Calculated properties

r2SCAN+SOC gives a neutral native Sr interstitial in SrHf3N4 (No. 194) (pure-element reservoirs, 48-atom supercell) (remark: doubtful: it includes the strain energy of another functional's geometry) a defect formation energy of 9.96 eV.

PBEsol predicts that a neutral Cu antisite on the Ge site in BaYCu2Ge2 (No. 164) (pure-element reservoirs, 24-atom supercell) has a defect formation energy of 1.58 eV.

PBEsol gives a neutral missing Te atom (site 5 of 8) in ordered Cd0.375Hg0.625Te (No. 8) (pure-element reservoirs, 32-atom supercell) a defect formation energy of 1.91 eV.

r2SCAN-L predicts that a neutral missing Al atom (next to 9 Al, 1 Ni and 1 Ru) in RuNiAl12 (No. 38) (pure-element reservoirs, 28-atom supercell) (remark: doubtful: it includes the strain energy of another functional's geometry) has a defect formation energy of -0.25 eV.

BEEF-vdW gives a neutral missing In atom (next to 2 Zn) in Sr2ZnIn2 (No. 12) (pure-element reservoirs, 30-atom supercell) (remark: doubtful: it includes the strain energy of another functional's geometry) a defect formation energy of 1.09 eV.

r2SCAN predicts that a neutral native N interstitial in Hf2ZrCr2N5 (No. 166) (pure-element reservoirs, 40-atom supercell) has a defect formation energy of 1.41 eV.

SevenNet-l3i5 (machine-learned potential) predicts that a neutral missing C atom (site 5 of 5) in ZrTi3CrC5 (No. 160) (pure-element reservoirs, 40-atom supercell) has a defect formation energy of -0.21 eV.

PBEsol gives a neutral Sc antisite on the Ta site in ScHf2TaC4 (No. 10) (pure-element reservoirs, 32-atom supercell) a defect formation energy of 1.38 eV.

PBEsol gives a neutral missing Cd atom (site 4 of 4) in Cd6Se5Te (No. 25) (pure-element reservoirs, 24-atom supercell) a defect formation energy of 3.24 eV.

HSE06 predicts that a neutral P antisite on the Ni site in NiSiP2 (No. 115) (pure-element reservoirs, 32-atom supercell) (remark: doubtful: it includes the strain energy of another functional's geometry) has a defect formation energy of 0.47 eV.

PBEsol predicts that a neutral missing O atom (site 2 of 3) in ScVP2O8 (No. 12) (pure-element reservoirs, 36-atom supercell) has a defect formation energy of 4.35 eV.

LDA gives a neutral Li interstitial in K3ZnF6 (No. 87) (pure-element reservoirs, 30-atom supercell) (remark: doubtful: it includes the strain energy of another functional's geometry) a defect formation energy of -5.36 eV.

PBEsol gives a neutral Cd antisite on the Te site (site 3 of 5) in ordered Cd0.4Zn0.6Te (No. 160) (pure-element reservoirs, 40-atom supercell) a defect formation energy of 2.81 eV.

r2SCAN+rVV10 gives a neutral Mo vacancy (site 3 of 3) in Mo3SnS6Se2 (P3m1) (36-atom cell, from the pure elements) a defect formation energy of 5.86 eV.

HSE06 predicts that a neutral Ru-on-V antisite in VRu3Si2 (P4/mmm) (24-atom cell, from the pure elements) (remark: doubtful: it includes the strain energy of another functional's geometry) has a defect formation energy of 1.37 eV.

PET-OMAD-S+D3(BJ) (machine-learned potential) predicts that a neutral native Ge interstitial in SnGeS2Se2 (No. 156) (pure-element reservoirs, 24-atom supercell) has a defect formation energy of -0.02 eV.

PET-OMat-S (machine-learned potential) predicts that a neutral Cd antisite on the Hg site (site 2 of 4) in CdHg4S2Se3 (No. 44) (pure-element reservoirs, 30-atom supercell) has a defect formation energy of -1.02 eV.

r2SCAN predicts that a neutral H interstitial in SrRuIrO6 (No. 149) (pure-element reservoirs, 27-atom supercell) (remark: doubtful) has a defect formation energy of -0.78 eV.

OFR2 gives a neutral Ag-on-In antisite in Ag6InSb (Pmm2) (32-atom cell, from the pure elements) (remark: doubtful: it includes the strain energy of another functional's geometry) a defect formation energy of 0.38 eV.

rVV10 gives a neutral Pb antisite on the Bi site in PbBi2S4 (No. 166) (pure-element reservoirs, 28-atom supercell) a defect formation energy of 0.39 eV.

PBEsol gives a neutral native Sr interstitial in SrCa3Zn (No. 8) (pure-element reservoirs, 30-atom supercell) a defect formation energy of 0.94 eV.

vdW-DF-cx predicts that a neutral Ti antisite on the Al site in Ti5AlSb2 (No. 15) (pure-element reservoirs, 32-atom supercell) (remark: doubtful: it includes the strain energy of another functional's geometry) has a defect formation energy of 1.78 eV.

HSE06 predicts that a neutral C interstitial in Ni2Cu13 (P-1) (30-atom cell, Cu-rich) (remark: doubtful: it includes the strain energy of another functional's geometry) has a defect formation energy of 2.70 eV.

r2SCAN+rVV10 gives a neutral missing Bi atom (site 1 of 3) in Bi5S7 (No. 12) (36-atom cell, Bi-rich growth conditions) a defect formation energy of -1.07 eV.

PBEsol predicts that a neutral Rh vacancy in NiRh2Al3 (P-3m1) (36-atom cell, from the pure elements) has a defect formation energy of 1.66 eV.

r2SCAN predicts that a neutral native Te interstitial in LaAuSTe (No. 57) (pure-element reservoirs, 32-atom supercell) has a defect formation energy of 2.39 eV.

AM05 predicts that a neutral missing Sn atom (site 1 of 5) in La3ScSn12 (No. 123) (pure-element reservoirs, 32-atom supercell) (remark: doubtful: it includes the strain energy of another functional's geometry) has a defect formation energy of 1.21 eV.

PBEsol predicts that a neutral Mg interstitial in Mg2Au (Pnma) (24-atom cell, Mg-rich) (remark: doubtful: the cell, or its vacuum, may be too small for this result) has a defect formation energy of 1.51 eV.

PBEsol gives a neutral Co antisite on the Si site (site 2 of 3) in Zr2Co3Si5 (No. 15) (pure-element reservoirs, 40-atom supercell) a defect formation energy of 1.00 eV.

HSE06 gives a neutral Ge antisite on the Mn site in Mn2Ga2Ge (No. 164) (pure-element reservoirs, 30-atom supercell) (remark: doubtful: it includes the strain energy of another functional's geometry) a defect formation energy of 0.88 eV.

r2SCAN gives a neutral missing B atom (7-fold site) in VB3 (No. 12) (24-atom cell, V-rich growth conditions) a defect formation energy of 1.97 eV.

r2SCAN+rVV10+SOC predicts that a neutral Ba vacancy (next to 6 Au, 1 Ba and 6 Ge) in Ba4Au5Ge3 (Cm) (36-atom cell, from the pure elements) (remark: doubtful: it includes the strain energy of another functional's geometry) has a defect formation energy of 3.47 eV.